Computed values

Task: estimate the ωB97X-D3(BJ) result for the gas-phase protolysis Mo(CH2CHCH2)4 + N2H4 → Mo(CH2CHCH2)3(NH2NH) + CH3CHCH2.
Answer: entropy of activation at 298 K with respect to the free reactants (singlet channel, 1 bar standard state) -161.1 J/(mol K) and zero-point energy of the singlet transition state relative to the separated reactants -8.7 kJ mol⁻¹

Task: estimate the HSE06 result for a calcium atom occupying a lanthanum lattice site (CaLa) in hexagonal lanthanum(III) oxide (with the pure elements as reservoirs) (remark: a hybrid suits this metal reservoir poorly; not checked against measurements).
Answer: defect formation energy with E_F halfway between the VBM and CBM 2.14 eV, favoured charge state with the Fermi energy at the middle of the band gap -1 e, E_f(q = +1, E_F = E_VBM) 2.45 eV and E_f(q = -1, E_F = E_VBM) 4.76 eV

Q: What does HSE06 give for a phosphorus atom occupying a silicon lattice site complexed with a silicon antisite on the hafnium site (PSi–SiHf) in zircon-type hafnium orthosilicate (in its lowest form at each charge) (remark: the supercell may bias an open shell's anisotropy; not checked against measurements)?
A: The defect level E(+1/0) − E_v, hydrostatic strain with ΔV/V₀ = -1.5% is 5.255 eV, the defect level E(+1/0) − E_v, hydrostatic strain with ΔV/V₀ = +1.5% is 4.787 eV, the (+1/0) charge transition level above the VBM at +2% biaxial strain in the (001) plane is 4.365 eV, the (+1/0) charge transition level above the VBM at -1% strain under uniaxial stress along [100], most favorable defect orientation is 5.134 eV and the (+1/0) charge transition level above the VBM at +1% strain under uniaxial stress along [100], most favorable defect orientation is 4.866 eV.

Task: estimate the r²SCAN result for an O atom (bonded to 2 In and 2 Ga; to 1 In and 2 Ga without the defect; 3.08 Å from the defect) at interstitial H (charge -1; as a hydroxyl; nearest metals In at 2.6 Å, In at 2.7 Å, In at 2.7 Å, In at 2.8 Å and In at 2.9 Å) in amorphous In-Ga-Zn-O (In:Ga:Zn = 2:3:1) (remark: such values missed their lab check; a learned potential made the glass; it may ionize in a larger cell; metals trap two of the electrons, and in HSE06 such forms are almost never as stable as charge +1; includes a lasting rearrangement of the glass).
Answer: C_Q(¹⁷O) 3.27 MHz and asymmetry η_Q of the quadrupole coupling tensor 0.71

Q: What does HSE06 on r2SCAN geometries give for an In atom (neighbours O at 2.13, 2.17, 2.27 and 2.34 Å; H at 1.84 and 1.87 Å; nearest metal In at 2.96 Å; 1.81 Å from the defect) at an O vacancy holding two H (charge 0; as two H on metals; the missing O was bonded to 2 In and 1 Ga; nearest metals In at 1.8 Å, In at 2.1 Å, Ga at 2.9 Å, In at 3.2 Å and In at 3.5 Å) in amorphous In-Ga-Zn oxide (In:Ga:Zn = 10:1:1) (remark: such values missed their lab check, which had only other elements; a learned potential made the glass)?
A: The C_Q(¹¹⁵In) is -248 MHz and the asymmetry η_Q of the quadrupole coupling tensor is 0.23.

Q: What does rev-vdW-DF2 give for the reaction RhH(CO)4* → RhH(CO)3* + CO* on Rh(111) precovered with 7.9 CO per nm² (1.01 nm² cell) (remark: this method missed its lab check on clean surfaces' barriers; the saddle has no imaginary mode on a rigid slab)?
A: The transition-state level on the energy profile, with the gas-phase reactant as zero is -2.52 eV and the transition-state destabilisation relative to the clean surface, both energies referenced to the gas (positive = less stable) is 0.92 eV.

Task: estimate the HSE06 result for a missing Si atom close to the HfSiO4/Si(001) heterointerface (4.6 Å into the Si from interface 1, the upper (001) face of Si against HfSiO4, at a site bonded to 4 Si) (remark: one site in one model; a nearby site is lower; a lower state of another sort isn't counted; not converged with the cell's size; this method missed its lab check).
Answer: Fermi energy relative to the Si VBM at which charge states +1 and 0 are equally stable 0.01 eV, (+1/0) charge transition level below the CBM of Si 1.11 eV, +1/0 trap level above the valence band edge of amorphous HfSiO4 2.82 eV, (+1/0) charge transition level below the CBM of amorphous HfSiO4 3.08 eV, Fermi energy relative to the Si VBM at which charge states 0 and -1 are equally stable 0.79 eV and (0/-1) charge transition level below the CBM of Si 0.33 eV

Q: What does r2SCAN on HSE06 geometries give for substitutional platinum complexed with substitutional tin (PtSi–SnSi) in Si (elemental silicon) (charge -1, spin 1/2, about C1 symmetry, nucleus: Pt with 3 Si at 2.31 Å and 1 Sn at 2.56 Å, part of the defect and with the most spin) (remark: sensitive to the k-mesh)?
A: The Voronoi atomic spin population ρ is 0.211 electrons.

Q: What does PBEsol on HSE06 geometries give for an yttrium atom occupying a germanium lattice site (YGe) in tetragonal germanium oxide (charge 0, spin 1/2, about Cs symmetry, nucleus: Ge with 6 O at 1.87 to 1.92 Å, 3.22 Å from the atom with the most spin) (remark: the isotropic part lacks core polarization)?
A: The ⁷³Ge Fermi contact hyperfine interaction is 1.70 MHz and the ⁷³Ge anisotropic hf coupling A_aniso (A∥ = A_iso + 2A_aniso) is -0.03 MHz.

Q: What does PBEsol (partly with r2SCAN force constants) + T-matrix and Boltzmann transport give for an erbium atom occupying a gallium lattice site (ErGa) in GaSb (gallium(III) antimonide) (neutral, Er relaxed off the site, like an interstitial beside a vacancy, 1e20 defects/cm³) (remark: the same calculation in r2SCAN missed its lab check; from a small supercell, whose images affect the defect strongly; the host's gap nearly or wholly closes in this functional)?
A: The phonon thermal conductivity k_ph at 300 K for a Casimir length of 20 nm is 2.40 W/m·K, the phonon thermal conductivity k_ph at 300 K for a Casimir length of 100 nm is 3.70 W/m·K and the phonon thermal conductivity k_ph at 300 K for a Casimir length of 1000 nm is 5.78 W/m·K.

Task: estimate the rev-vdW-DF2//r2SCAN+rVV10 result for the reaction SiH3Cl(g) → SiH2Cl* + H* (dissociative adsorption; SiH2Cl goes to the Ge rest atom and H to the Ge adatom) at an adatom and the nearest rest atom (bare Ge and bare Ge) on unpassivated Ge(111)-2×2 surface with germanium adatoms (1.66 nm² cell) (remark: r2SCAN+rVV10 missed its lab check on barriers).
Answer: activation energy with respect to the adsorbed reactant 0.72 eV, transition-state energy relative to the separated reactants 0.41 eV, barrier for the reverse reaction 0.40 eV and overall activation energy, largest rise from any state to a later one 0.72 eV

Task: estimate the r2SCAN+rVV10 result for a freestanding (011)-oriented ZrO2 thin film 8 cation layers thick, cut from the ferroelectric orthorhombic Pca2_1 phase (polar axis c, 1×2 cell, with 1 × (OH⁻ added on the positive face and H⁺ added on the negative face) per 76 Å² cell) (remark: not checked against measurements; includes the effect of the field from its faces' net charge; the bare film is only metastable).
Answer: H2O uptake energy of the bare film, normalised to the number of charge pairs placed on its faces (negative if favourable) -3.295 eV